{"compound": "alpha-cristobalite SiO₂ (101) surface, single silanol coverage 4.9 /nm²", "system": "reaction O-GaMe2* + H2O → O-GaMe(OH)* + CH4 (co-reactant's ligand exchange; following O-H* + GaMe3 → O-GaMe2* + CH4; the grafted Ga is bonded to one O and one OH of the surface), 1.63 nm² slab cell", "method": "transition-state theory on RPBE//r2SCAN+rVV10", "remark": "r2SCAN+rVV10 missed its lab check on barriers", "log10 of the rate of crossing the barrier in s⁻¹ (from the gas at 1 Torr, per free site, 100 °C)": -6.7, "log10 of the rate of crossing the barrier in s⁻¹ (from the gas at 1 Torr, per free site, 200 °C)": -5.0, "log10 of the rate of crossing the barrier in s⁻¹ (from the gas at 1 Torr, per free site, 300 °C)": -3.9, "log10 of the rate of crossing the barrier in s⁻¹ (from the gas at 1 Torr, per free site, 400 °C)": -3.2, "log10 of the rate constant of crossing the barrier in s⁻¹ (from the adsorbed state, 100 °C)": -3.9, "log10 of the rate constant of crossing the barrier in s⁻¹ (from the adsorbed state, 200 °C)": -0.7}
{"compound": "Ru(0001) (clean surface)", "system": "reaction [CH3O3S]* + Hf(NMe2)4 → NMe2* + [CH3O3S]Hf(NMe2)3* (Hf(NMe2)4 = tetrakis(dimethylamido)hafnium) at a full inhibitor layer of methanesulfonic acid (bound by MeSO3H → CH3SO3* + ½ H2; 5.7 per nm²), less one molecule per cell,, surface cell area 1.57 nm², p = 10 Pa", "method": "transition-state theory on r2SCAN+rVV10", "remark": "not checked against measurements; with estimated vibrations", "log10 of the prefactor of the reaction from the adsorbed state in s⁻¹ (250 °C)": 13.1, "log10 of the rate constant of the reaction from the adsorbed state in s⁻¹ (250 °C)": -9.1}